r2SCAN+SOC gives a (001)-oriented surface of lanthanum yttrium sulfide (LaYS3) [P21/m, #11] (15.6 Å thick) (remark: doubtful: it includes the strain energy of another functional's geometry) a specific surface energy of 0.7 J m-2.